Calculated properties

We ran DFT-r2SCAN on BaCu2Ga [R-3m, #166] and found that its plasma frequency is 5.2 eV, its rms Fermi velocity is 0.73 ×10⁶ m/s, its density of states at the Fermi level for both spins is 0.44 per eV per atom, its λe-ph is 0.53, its electron–phonon transport coupling constant λtr is 0.53 and its λtr-weighted median phonon energy is 7.9 meV. When Pt2RhSn [P4/mmm] is calculated with PBEsol with spin–orbit coupling, the plasma frequency is 3.4 eV, the rms Fermi velocity is 0.30 ×10⁶ m/s, the density of states at the Fermi level for both spins is 0.74 per eV per atom, the λe-ph is 0.38, the electron–phonon transport coupling constant λtr is 0.41 and the λtr-weighted median phonon energy is 12 meV. We ran PBEsol with spin–orbit coupling on ZrTa3C4 [Pm-3m] and found that its plasma frequency is 7.1 eV, its rms Fermi velocity is 0.85 ×10⁶ m/s, its density of states at the Fermi level for both spins is 0.30 per eV per atom, its λe-ph is 0.67, its electron–phonon transport coupling constant λtr is 0.86 and its λtr-weighted median phonon energy is 17 meV. We ran DFT-r2SCAN on YV6Ge6 [P6/mmm] and found that its plasma frequency is 2.4 eV, its rms Fermi velocity is 0.35 ×10⁶ m/s, its density of states at the Fermi level for both spins is 0.28 per eV per atom, its λe-ph is 0.18, its electron–phonon transport coupling constant λtr is 0.20 and its λtr-weighted median phonon energy is 23 meV.